Computed values

According to PET-OMat-S (machine-learned potential), Pt2LaCaSi4 [Amm2, no. 38] has a lowest optical phonon at the zone centre (negative if imaginary) of 87.06 cm⁻¹.

At the PET-OMat-S (machine-learned potential) level, NiBe2BaB2O6F2 [P-3, no. 147] shows a lowest optical phonon at the zone centre (negative if imaginary) of 97.42 cm⁻¹.

At the LDA level, γ-TiAl [P4/mmm] (+0.75% uniaxial strain along [110]) shows a lowest optical phonon at the zone centre (negative if imaginary) of 270.1 cm⁻¹.

At the PBEsol level, MnPt4Fe5 [P4/mmm, no. 123] shows a lowest optical phonon at the zone centre (negative if imaginary) of 49.94 cm⁻¹.

At the PBEsol level, Ga2Ni2ScSr [P-3m1, no. 164] shows a lowest optical phonon at the zone centre (negative if imaginary) of 84.83 cm⁻¹.

According to PET-OMat-S (machine-learned potential), AgCu2Sn4 [C2/m] has a lowest optical phonon at the zone centre (negative if imaginary) of 41.56 cm⁻¹.

According to MACE-MPA-0 (machine-learned potential), MgIn2SiO6 [R-3] has a lowest optical phonon at the zone centre (negative if imaginary) of 96.68 cm⁻¹.

At the r2SCAN+D3(BJ)-ATM level, C6Cl4BrNO [P21] shows a lowest optical phonon at the zone centre (negative if imaginary) of 10.47 cm⁻¹.